Simulation summary

single Y adatom on the Rh(110) surface by transition-state theory on PBEsol (remark: the same calculation in r2SCAN+rVV10 missed its lab check on barriers) -> jump rate per path in the next-easiest direction after the easiest at 25 °C 9.2e-10 s⁻¹, jump rate per path in the next-easiest direction after the easiest at 100 °C 1.7e-05 s⁻¹, jump rate per path in the next-easiest direction after the easiest at 250 °C 1.2 s⁻¹, jump rate per path in the next-easiest direction after the easiest at 400 °C 580 s⁻¹
one Ni adatom on the Cu(110) surface biaxially compressed by 1.5% by transition-state theory on RPBE with r2SCAN+rVV10's prefactor (remark: not checked against measurements) -> jump rate per path in the next-easiest direction after the easiest at 25 °C 1.2e-12 s⁻¹, jump rate per path in the next-easiest direction after the easiest at 100 °C 1.1e-07 s⁻¹, jump rate per path in the next-easiest direction after the easiest at 250 °C 0.048 s⁻¹, jump rate per path in the next-easiest direction after the easiest at 400 °C 64 s⁻¹
single Al adatom on bare rutile TiO2(110) by transition-state theory on r2SCAN+rVV10 (remark: this method missed its lab check on barriers; the adatom is metastable, as it's lower once it enters or rearranges the surface; may depend on the cell and k-mesh; depends on the slab's thickness) -> jump rate per path in the next-easiest direction after the easiest at 25 °C 2.4e-23 s⁻¹, jump rate per path in the next-easiest direction after the easiest at 100 °C 4.6e-16 s⁻¹, jump rate per path in the next-easiest direction after the easiest at 250 °C 9.2e-08 s⁻¹, jump rate per path in the next-easiest direction after the easiest at 400 °C 0.0038 s⁻¹
single Si adatom on the Al(110) surface by transition-state theory on PBEsol with r2SCAN+rVV10's prefactor (remark: the same calculation in r2SCAN+rVV10 missed its lab check on barriers) -> jump rate per path in the next-easiest direction after the easiest at 25 °C 6.2e-05 s⁻¹, jump rate per path in the next-easiest direction after the easiest at 100 °C 0.14 s⁻¹, jump rate per path in the next-easiest direction after the easiest at 250 °C 960 s⁻¹, jump rate per path in the next-easiest direction after the easiest at 400 °C 130000 s⁻¹
a single F adatom on bare RuO2(110) by transition-state theory on r2SCAN+rVV10 with rev-vdW-DF2's prefactor (remark: this method missed its lab check on barriers; the slab's magnetism may be an artefact) -> jump rate per path in the next-easiest direction after the easiest at 25 °C 2.4e-38 s⁻¹, jump rate per path in the next-easiest direction after the easiest at 100 °C 2.9e-28 s⁻¹, jump rate per path in the next-easiest direction after the easiest at 250 °C 8.6e-17 s⁻¹, jump rate per path in the next-easiest direction after the easiest at 400 °C 2e-10 s⁻¹
a single Na adatom on Si(100)-(2×1), with one OH and one H on each dimer, and every OH on the same side of the row by transition-state theory on PBEsol with r2SCAN+rVV10's prefactor (remark: the same calculation in r2SCAN+rVV10 missed its lab check on barriers; a lower route may have been missed) -> jump rate per path in the next-easiest direction after the easiest at 25 °C 0.049 s⁻¹, jump rate per path in the next-easiest direction after the easiest at 100 °C 28 s⁻¹, jump rate per path in the next-easiest direction after the easiest at 250 °C 40000 s⁻¹, jump rate per path in the next-easiest direction after the easiest at 400 °C 2.2e+06 s⁻¹